DFT results

compound	case	method	remark	result
V_O near the HfO₂/Ge(001) interface	0.4 Å into the amorphous HfO2 from interface 1, the upper (001) face of Ge against HfO2, at a site bonded to 2 Ge + 1 Hf	HSE06	one site in one model; a metastable level; includes a wider rearrangement of the stack; this method missed its lab check; includes rebonding	vertical level above valence band of Ge (charge -2 to -1) 0.24 eV; relaxation energy after the vertical transition (charge -2 to -1) 0.33 eV; mass-weighted displacement ΔQ between the charge states (-1/-2) 10.6 amu^½ Å
germanium vacancy (V_Ge) in the vicinity of the Ge(001)-GeO₂ interface	site with 4 bonded Ge neighbours, 8.4 Å into Ge from interface 2	HSE06	one site in one model; one charge is only metastable; not converged with the cell's size; this method missed its lab check	vertical level above valence band of Ge (charge -3 to -4) 1.04 eV; relaxation energy after the vertical transition (charge -3 to -4) 0.13 eV; vertical level above valence band of Ge (charge -4 to -3) 0.84 eV; relaxation energy after the vertical transition (charge -4 to -3) 0.07 eV; mass-weighted displacement ΔQ between the charge states (-3/-4) 2.3 amu^½ Å